Calculations on yttrium scandium molybdenum carbide (YScMo2C3) in Cm with r2SCAN meta-GGA yield a DOS(EF) of 0.32 per eV per atom. With r2SCAN meta-GGA, we obtain for barium palladium antimonide (Ba5Pd2Sb) in I4/mcm a DOS(EF) of 0.80 per eV per atom. Calculations on magnesium tungsten cobalt boride (Mg2WCo5B2) in P4/mbm with r2SCAN meta-GGA yield a DOS(EF) of 0.45 per eV per atom. With r2SCAN meta-GGA, we obtain for Co5Zn2SiB2 in P4/mbm a DOS(EF) of 0.23 per eV per atom. With r2SCAN meta-GGA, we obtain for V2MoRh in Cmcm a DOS(EF) of 0.82 per eV per atom. With r2SCAN meta-GGA, we obtain for the Sr-Rh-Cu compound Sr2Rh2Cu15 in R-3m a DOS(EF) of 0.48 per eV per atom. Calculations on the Hf-Zr-Cu-Ga compound HfZrCu2Ga2 in P-6m2 with r2SCAN meta-GGA yield a DOS(EF) of 0.22 per eV per atom. Calculations on the Ti-Ta-Au compound TiTa2Au in P4mm with r2SCAN meta-GGA yield a DOS(EF) of 0.91 per eV per atom. With r2SCAN+rVV10, we obtain for Y4GaTe2Se in P2/m a DOS(EF) of 0.35 per eV per atom. Calculations on holmium cobalt phosphide (Ho2Co12P7) in P-6 with r2SCAN meta-GGA yield a DOS(EF) of 0.40 per eV per atom. With r2SCAN+rVV10, we obtain for Zr5P2S4 in R-3m a DOS(EF) of 0.29 per eV per atom. With r2SCAN meta-GGA, we obtain for HfV6Ge6 in P6/mmm a DOS(EF) of 0.41 per eV per atom. Calculations on indium gallium germanide (InGa2Ge2) in I4/mmm with r2SCAN meta-GGA yield a DOS(EF) of 0.31 per eV per atom. Calculations on the La-Ir-Ga compound La2Ir2Ga in C2/c with r2SCAN meta-GGA yield a DOS(EF) of 0.44 per eV per atom. Calculations on the Sc-Ni-Ru-Ga compound Sc3Ni2RuGa3 in P-62m with r2SCAN meta-GGA yield a DOS(EF) of 0.58 per eV per atom. Calculations on niobium in P-1 with r2SCAN meta-GGA yield a DOS(EF) of 1.06 per eV per atom. With r2SCAN meta-GGA, we obtain for calcium copper gold silicide (CaCuAuSi2) in I-4m2 a DOS(EF) of 0.26 per eV per atom. With r2SCAN meta-GGA, we obtain for the Co-Ni-Rh compound CoNiRh in P2_1/m a DOS(EF) of 0.94 per eV per atom. With r2SCAN meta-GGA, we obtain for the Hf-Ir-Zn compound Hf2IrZn in P2_1/m a DOS(EF) of 0.43 per eV per atom. Calculations on the Ca-Zn compound CaZn in Cmcm with r2SCAN meta-GGA yield a DOS(EF) of 0.75 per eV per atom. Calculations on rubidium plutonium hafnium sulfide (Rb3Pu2HfS6) in C2/m with r2SCAN+rVV10 yield a DOS(EF) of 0.51 per eV per atom. Calculations on barium cobalt palladium antimonide (BaCoPdSb2) in P4/nmm with r2SCAN meta-GGA yield a DOS(EF) of 0.44 per eV per atom. Calculations on La4As3Se in Pmmm with r2SCAN+rVV10 yield a DOS(EF) of 0.27 per eV per atom. With r2SCAN meta-GGA, we obtain for iron cobalt zinc carbide (Fe2CoZnC) in C2/m a DOS(EF) of 0.37 per eV per atom.